Calculated properties

Calculations on Ga at the Σ7 [-111] symmetric tilt boundary with a (321) boundary plane in bcc Mo (most stable site, solute coverage of 1 atom per 0.93 nm²) with r2SCAN yield a solute-to-nearest-Mo distance for the Ga solute of 2.55 angstrom, a net Bader charge of the Ga solute of -0.38 e and a Voronoi volume of the Ga solute of 15.4 Å³.